amorphous In-Ga oxide (In:Ga = 2:1), In atom (bonded to 6 O; 3.39 Å from the defect) at an O vacancy (charge +2; the missing O was bonded to 3 In; nearest metals In at 2.3 Å, In at 2.6 Å, Ga at 2.9 Å, In at 3.3 Å and Ga at 3.4 Å)
functional: r2SCAN
remark: not checked against measurements; a learned potential made the glass; without the cell's charged background, about 0.2 eV higher per unit of positive charge; with the core hole its sign may differ
In 1s binding energy shift without final-state effects, relative to the In average in the defect-free film: 0.50 eV
In 1s binding energy shift in the initial-state approximation, relative to the same atom without the defect: 0.44 eV

amorphous mixed oxide of indium, gallium and zinc in the atomic proportions 4:1:1, In atom (with a share of the trapped electrons; neighbours O at 2.05, 2.12 and 2.18 Å; nearest metal In at 2.81 Å; 3.8 Å from the defect) at interstitial H (charge -1; as a hydroxyl; nearest metals In at 2.6 Å, In at 2.6 Å, In at 2.7 Å, Ga at 3.1 Å and In at 3.1 Å)
functional: r2SCAN
remark: not checked against measurements; a learned potential made the glass; metals trap two of the electrons, and in HSE06 such forms are almost never as stable as charge +1; includes a lasting rearrangement of the glass; without the cell's charged background, about 0.2 eV higher per unit of positive charge; with the core hole its sign may differ
In 1s binding energy shift without final-state effects, relative to the In average in the defect-free film: 0.50 eV
In 1s binding energy shift in the initial-state approximation, relative to the same atom without the defect: 0.30 eV

amorphous indium-zinc oxide (1:2 In:Zn), In atom (bonded to 6 O; 3.95 Å from the defect) at interstitial H (charge -1; as H on metal; nearest metals Zn at 1.8 Å, In at 1.9 Å, In at 2.3 Å, Zn at 2.8 Å and Zn at 3.2 Å)
functional: r2SCAN
remark: not checked against measurements; a learned potential made the glass; usually not the lowest form at this charge; includes a lasting rearrangement of the glass; without the cell's charged background, about 0.2 eV higher per unit of positive charge; with the core hole its sign may differ
In 1s binding energy shift without final-state effects, relative to the In average in the defect-free film: 0.07 eV
In 1s binding energy shift in the initial-state approximation, relative to the same atom without the defect: -0.16 eV

amorphous In-Zn oxide (In:Zn = 5:1), In atom (neighbours O at 1.99, 2.02, 2.07 and 2.08 Å; nearest metal In at 3.25 Å; 2.17 Å from the defect) at an O vacancy (charge +2; the missing O was bonded to 3 In; nearest metals In at 1.9 Å, In at 2.0 Å, In at 2.2 Å, In at 3.7 Å and In at 3.9 Å)
functional: r2SCAN
remark: not checked against measurements; a learned potential made the glass; without the cell's charged background, about 0.2 eV higher per unit of positive charge; with the core hole its sign may differ
In 1s binding energy shift without final-state effects, relative to the In average in the defect-free film: 0.43 eV
In 1s binding energy shift in the initial-state approximation, relative to the same atom without the defect: 0.76 eV

amorphous mixed oxide of indium, gallium and zinc in the atomic proportions 1:4:1, In atom (bonded to 5 O; 3.58 Å from the defect) at interstitial H (charge -1; as H on metal; nearest metals Ga at 1.7 Å, Ga at 1.8 Å, Ga at 2.7 Å, Ga at 2.9 Å and Zn at 3.2 Å)
functional: r2SCAN
remark: not checked against measurements; a learned potential made the glass; usually not the lowest form at this charge; without the cell's charged background, about 0.2 eV higher per unit of positive charge; with the core hole its sign may differ
In 1s binding energy shift without final-state effects, relative to the In average in the defect-free film: -0.14 eV
In 1s binding energy shift in the initial-state approximation, relative to the same atom without the defect: 0.00 eV

amorphous indium-gallium oxide (1:2 In:Ga), In atom (bonded to 5 O and 1 H; to 5 O without the defect; 1.95 Å from the defect) at interstitial H (charge -1; as H on metal; nearest metals Ga at 1.7 Å, In at 1.9 Å, In at 2.4 Å, Ga at 2.9 Å and Ga at 3.4 Å)
functional: r2SCAN
remark: not checked against measurements; a learned potential made the glass; usually not the lowest form at this charge; without the cell's charged background, about 0.2 eV higher per unit of positive charge; with the core hole its sign may differ
In 1s binding energy shift without final-state effects, relative to the In average in the defect-free film: -0.26 eV
In 1s binding energy shift in the initial-state approximation, relative to the same atom without the defect: -0.39 eV

amorphous mixed oxide of indium, gallium and zinc in the atomic proportions 3:2:1, In atom (bonded to 6 O; 3.73 Å from the defect) at an O vacancy (charge +2; the missing O was bonded to 1 In, 1 Ga and 1 Zn; nearest metals In at 2.2 Å, Ga at 2.5 Å, Zn at 2.7 Å, Zn at 2.7 Å and In at 3.5 Å)
functional: r2SCAN
remark: not checked against measurements; a learned potential made the glass; without the cell's charged background, about 0.2 eV higher per unit of positive charge; with the core hole its sign may differ
In 1s binding energy shift without final-state effects, relative to the In average in the defect-free film: -0.34 eV
In 1s binding energy shift in the initial-state approximation, relative to the same atom without the defect: 0.04 eV

amorphous mixed oxide of indium, gallium and zinc in the atomic proportions 10:1:1, In atom (bonded to 6 O; 3.81 Å from the defect) at interstitial H (charge -1; as H on metal; nearest metals Zn at 1.8 Å, In at 1.9 Å, In at 2.9 Å, In at 3.3 Å and In at 3.4 Å)
functional: r2SCAN
remark: not checked against measurements; a learned potential made the glass; the structure isn't a minimum in HSE06; usually not the lowest form at this charge; without the cell's charged background, about 0.2 eV higher per unit of positive charge; with the core hole its sign may differ
In 1s binding energy shift without final-state effects, relative to the In average in the defect-free film: -0.52 eV
In 1s binding energy shift in the initial-state approximation, relative to the same atom without the defect: -0.18 eV

amorphous In2O3, In atom (with a share of the trapped electrons; neighbours O at 2.12, 2.17 and 2.19 Å; nearest metal In at 3.19 Å; 2.94 Å from the defect) at interstitial H (charge -1; as a hydroxyl; nearest metals In at 2.6 Å, In at 2.7 Å, In at 2.7 Å, In at 2.9 Å and In at 3.5 Å)
functional: r2SCAN
remark: not checked against measurements; a learned potential made the glass; it may ionize in a larger cell; metals trap two of the electrons, and in HSE06 such forms are almost never as stable as charge +1; includes a lasting rearrangement of the glass; without the cell's charged background, about 0.2 eV higher per unit of positive charge; with the core hole its sign may differ
In 1s binding energy shift without final-state effects, relative to the In average in the defect-free film: 0.39 eV
In 1s binding energy shift in the initial-state approximation, relative to the same atom without the defect: 0.05 eV

amorphous mixed oxide of indium, gallium and zinc in the atomic proportions 2:1:3, In atom (bonded to 6 O; 3.93 Å from the defect) at interstitial H (charge -1; as H on metal; nearest metals Zn at 1.7 Å, In at 1.9 Å, Zn at 2.9 Å, Zn at 3.4 Å and Ga at 3.5 Å)
functional: r2SCAN
remark: not checked against measurements; a learned potential made the glass; usually not the lowest form at this charge; includes a lasting rearrangement of the glass; without the cell's charged background, about 0.2 eV higher per unit of positive charge; with the core hole its sign may differ
In 1s binding energy shift without final-state effects, relative to the In average in the defect-free film: -0.39 eV
In 1s binding energy shift in the initial-state approximation, relative to the same atom without the defect: -0.16 eV

amorphous indium-zinc oxide (2:1 In:Zn), In atom (with a share of the trapped electrons; neighbours O at 2.12, 2.14, 2.21, 2.21 and 2.38 Å; nearest metal In at 2.81 Å; 4.39 Å from the defect) at interstitial H (charge -1; as a hydroxyl; nearest metals In at 2.4 Å, In at 2.5 Å, In at 2.6 Å, Zn at 2.6 Å and In at 2.9 Å)
functional: r2SCAN
remark: not checked against measurements; a learned potential made the glass; the structure isn't a minimum in HSE06; it may ionize in a larger cell; metals trap two of the electrons, and in HSE06 such forms are almost never as stable as charge +1; includes a lasting rearrangement of the glass; without the cell's charged background, about 0.2 eV higher per unit of positive charge; with the core hole its sign may differ
In 1s binding energy shift without final-state effects, relative to the In average in the defect-free film: 0.23 eV
In 1s binding energy shift in the initial-state approximation, relative to the same atom without the defect: 0.12 eV

amorphous In-Ga-Zn oxide (In:Ga:Zn = 2:3:1), In atom (bonded to 6 O; 3.65 Å from the defect) at interstitial H (charge -1; as a hydroxyl; nearest metals Ga at 2.3 Å, Ga at 2.3 Å, Ga at 2.7 Å, In at 2.8 Å and In at 2.9 Å)
functional: r2SCAN
remark: not checked against measurements; a learned potential made the glass; metals trap two of the electrons, and in HSE06 such forms are almost never as stable as charge +1; without the cell's charged background, about 0.2 eV higher per unit of positive charge; with the core hole its sign may differ
In 1s binding energy shift without final-state effects, relative to the In average in the defect-free film: -0.03 eV
In 1s binding energy shift in the initial-state approximation, relative to the same atom without the defect: -0.02 eV